Calculated properties

RPBE//r2SCAN+rVV10 gives the etch step (*Si)2GeF2 → the surface without it + GeF2(g) (GeF2 leaving; once the site has reacted with 1 F2; Ge in place of the reacting Si atom) on Si(100)-(2×1), with one F on each dimer atom (1.18 nm² cell) (remark: r2SCAN+rVV10 missed its lab check on barriers) a ΔE‡ of 1.59 eV, an activation energy of the reverse reaction, measured from the adsorbed products of 0.33 eV and a highest overall barrier between any state and a later state, with the desorption step counted of 1.59 eV.
ωB97M-V//r2SCAN+rVV10 gives the reaction N-H* + Ti(NMe2)4 → N-Ti(NMe2)3* + HNMe2 (Ti(NMe2)4 = tetrakis(dimethylamido)titanium) on amorphous Si$_{3}$N$_{4}$ with 4.3×10¹⁴ cm⁻² NH$_{2}$ and 4.3×10¹⁴ cm⁻² NH (1.16 nm² periodic slab model) (remark: r2SCAN+rVV10 missed its lab check on barriers; its edge-sharing tetrahedra may be unusually reactive; one patch of a glass that a learned potential made; the slab has a lower form) an activation energy E$_{a}$ referenced to the adsorbed state of 0.66 eV and a transition-state level, with the zero of energy at the separated reactants of -0.34 eV.
RPBE//r2SCAN+rVV10 gives the reaction O-H* + O-AlMeCl* → (O)2AlCl* + CH4 (later ligand exchange; following O-H* + AlMe2Cl → O-AlMeCl* + CH4; the grafted Al is bonded to one O and one OH of the surface) on amorphous SiO2 with 4.1 OH per nm² (1.45 nm² cell) (remark: r2SCAN+rVV10 missed its lab check on barriers; one patch of a glass that a learned potential made) a forward reaction barrier, E$_{a}$,fwd of 1.29 eV and a reverse reaction barrier relative to the adsorbed product state of 1.48 eV.
r2SCAN+rVV10 predicts that the reaction OMe* → H2C=O* + H* (ligand's decomposition on a metal; following MeOH → OMe* + H) on clean Ru(0001) (1.01 nm² simulation cell) has a forward reaction barrier, E$_{a}$,fwd of 0.71 eV and a reverse barrier of 0.75 eV.